Computed values

TiVAs in Pnma | r²SCAN | nearest neighbours (V–As) 2.46 Å | nearest neighbours (Ti–As) 2.60 Å
Na4VSe4 in P4_2/nmc | r2SCAN+rVV10 | nearest neighbours (V–Se) 2.33 Å | nearest neighbours (Na–Se) 2.94 Å
La2NiScS5 in Cmc21 | r²SCAN | nearest neighbours (Ni–S) 2.24 Å | nearest neighbours (Sc–S) 2.56 Å | nearest neighbours (La–S) 2.90 Å
Cu3TiS4 in P-43m | r²SCAN | nearest neighbours (Ti–S) 2.27 Å | nearest neighbours (Cu–S) 2.33 Å
Pb2GdAl3O8 in Pn-3m | r²SCAN | nearest neighbours (Al–O) 1.74 Å | nearest neighbours (Gd–O) 2.29 Å | nearest neighbours (Pb–O) 2.34 Å
AgIn3Sn2 in Cmmm | r²SCAN | nearest neighbours (Ag–Sn) 2.92 Å | nearest neighbours (Ag–In) 3.15 Å | nearest neighbours (In–Sn) 3.24 Å
La3Au3Ga in C2/m | r²SCAN | nearest neighbours (Au–Ga) 2.58 Å | nearest neighbours (Au–Au) 2.93 Å | nearest neighbours (La–Au) 3.12 Å | nearest neighbours (La–Ga) 3.17 Å
Yb2Si5N8 in Cc | r²SCAN | nearest neighbours (Si–N) 1.67 Å | nearest neighbours (Yb–N) 2.32 Å
WIr2 in Cmcm | r²SCAN | nearest neighbours (Ir–Ir) 2.69 Å | nearest neighbours (W–Ir) 2.69 Å
Mg2Pd3Al in P-3m1 | r²SCAN | nearest neighbours (Mg–Pd) 2.65 Å | nearest neighbours (Pd–Al) 2.67 Å
AgCu5F12 in P-1 | r²SCAN | nearest neighbours (Cu–F) 1.88 Å | nearest neighbours (Ag–F) 2.07 Å
V2CoPt6 in Fmmm | r²SCAN | nearest neighbours (V–Pt) 2.62 Å | nearest neighbours (Co–Pt) 2.64 Å
Sr3Co2O6 in C2/c | r2SCAN+U | nearest neighbours (Co–O) 1.93 Å | nearest neighbours (Sr–O) 2.47 Å
BaSrCu3CmO7 in Pmm2 | r²SCAN | nearest neighbours (Cu–O) 1.83 Å | nearest neighbours (Cm–O) 2.41 Å | nearest neighbours (Sr–O) 2.72 Å | nearest neighbours (Ba–O) 2.73 Å
IrHgIn3 in Pm-3m | r²SCAN | nearest neighbours (Ir–In) 2.58 Å | nearest neighbours (Hg–In) 3.65 Å
Y5Ge3 in P63/mcm | r²SCAN | nearest neighbours (Y–Ge) 2.92 Å
Na4ScPa3Se8 in R-3m | r2SCAN+rVV10 | nearest neighbours (Sc–Se) 2.77 Å | nearest neighbours (Pa–Se) 2.90 Å | nearest neighbours (Na–Se) 2.93 Å
SrPd4Si in Pmma | r²SCAN | nearest neighbours (Pd–Si) 2.38 Å | nearest neighbours (Sr–Pd) 3.05 Å
NaPmSe2 in R-3m | r2SCAN+rVV10 | nearest neighbours (Pm–Se) 2.94 Å | nearest neighbours (Na–Se) 3.03 Å
Sr2RhPt3Si4 in P-4m2 | r²SCAN | nearest neighbours (Pt–Si) 2.45 Å | nearest neighbours (Rh–Si) 2.47 Å | nearest neighbours (Sr–Pt) 3.22 Å
CaMn7O12 in Im-3 | r2SCAN+U | nearest neighbours (Mn–O) 1.93 Å | nearest neighbours (Ca–O) 2.64 Å
CoCu in R-3m | r²SCAN | nearest neighbours (Co–Co) 2.45 Å | nearest neighbours (Cu–Cu) 2.50 Å
BaLaAu3 in Cmcm | r²SCAN | nearest neighbours (Au–Au) 2.81 Å | nearest neighbours (La–Au) 3.10 Å | nearest neighbours (Ba–Au) 3.40 Å
Ba2PtAu in P2_1/m | r²SCAN | nearest neighbours (Pt–Au) 3.02 Å | nearest neighbours (Ba–Pt) 3.27 Å